First-principles data

strontium palladium fluoride SrPdF$_{6}$ (R$\bar{3}$, No. 148), neutral vacant F site, vs. pure elements, 32 atoms/cell by SevenNet-0 (machine-learned potential) → defect formation energy 2.2 eV
intermetallic MgLa$_{9}$Sn$_{2}$ (P4/mmm, No. 123), neutral vacant Sn site, vs. pure elements, 24 atoms/cell by DFT-HSE06 (remark: doubtful: it includes the strain energy of another functional's geometry) → defect formation energy 4.0 eV
intermetallic Sc$_{2}$Ga$_{5}$Al (Pbam, No. 55), neutral vacant Sc site, vs. pure elements, 32 atoms/cell by N12 (remark: doubtful: it includes the strain energy of another functional's geometry) → defect formation energy 2.6 eV
magnesium tin zinc oxide MgSn$_{2}$ZnO$_{4}$ (Pm, No. 6), neutral Mg antisite on the Sn site (site 1 of 2), vs. pure elements, 32 atoms/cell by PBEsol+D3 (remark: doubtful: it includes the strain energy of another functional's geometry) → defect formation energy -2.1 eV
MgAg2MnO4 (P2/m), neutral Ag-on-Mn antisite, 32-atom cell, from the pure elements by DFT-r2SCAN → defect formation energy 6.8 eV
tantalum niobium tungsten sulfide Ta$_{2}$NbWS$_{8}$ (P$\bar{6}$m2, No. 187), neutral Nb antisite on the Ta site, vs. pure elements, 36 atoms/cell by DFT (LDA) (remark: doubtful: it includes the strain energy of another functional's geometry) → defect formation energy -0.1 eV
Y2Sc2In3N7 (R3m), neutral Sc-on-Y antisite (site 1 of 2), 42-atom cell, from the pure elements by r2SCAN+rVV10 → defect formation energy -0.4 eV
Sr2Rh2GeSi (P4mm), neutral Si interstitial, 24-atom cell, from the pure elements by optB88-vdW (remark: doubtful: it includes the strain energy of another functional's geometry) → defect formation energy -0.2 eV
Ca3Pd2 (P4/mbm), neutral Pd vacancy, 30-atom cell, Ca-rich by r2SCAN+SOC (remark: doubtful: it includes the strain energy of another functional's geometry) → defect formation energy 0.0 eV
Cd2Hg4Se3Te3 (Cm), neutral Se-on-Te antisite (next to 1 Cd and 3 Hg), 36-atom cell, from the pure elements by rMS-RPBEl (remark: doubtful: it includes the strain energy of another functional's geometry) → defect formation energy 0.0 eV
intermetallic VCr$_{2}$Mn$_{3}$ (P4/mmm, No. 123), neutral vacant Mn site (next to 4 Cr and 4 V), vs. pure elements, 24 atoms/cell by DFT-r2SCAN (remark: doubtful: a missing or small moment may come from starting with too little spin, or none) → defect formation energy 1.9 eV
hafnium zirconium tin sulfide HfZrSn$_{2}$S$_{8}$ (I$\bar{4}$m2, No. 119), neutral Hf self-interstitial, vs. pure elements, 24 atoms/cell by PET-OMat-S+D3(BJ) (machine-learned potential) → defect formation energy -2.0 eV